{"compound": "hexagonal TaSi", "space_group": "P63/mmc", "system": "P = 3 GPa", "method": "DFT (LDA)", "minimum optical phonon frequency ω_min at the Γ point (imaginary modes negative) [cm⁻¹]": 64.18}
{"compound": "rhombohedral ordered Sc0.5In0.5N", "space_group": "R-3m", "method": "PET-OMat-S (machine-learned potential)", "minimum optical phonon frequency ω_min at the Γ point (imaginary modes negative) [cm⁻¹]": 131.5}
{"compound": "hexagonal HfN", "space_group": "P63/mmc", "system": "uniaxially strained by -0.8% along [0001]", "method": "DFT-PBE", "minimum optical phonon frequency ω_min at the Γ point (imaginary modes negative) [cm⁻¹]": 137.2}
{"compound": "orthorhombic Ti2NF2Cl", "space_group": "Pmmm", "method": "SevenNet-0 (machine-learned potential)", "minimum optical phonon frequency ω_min at the Γ point (imaginary modes negative) [cm⁻¹]": 104.3}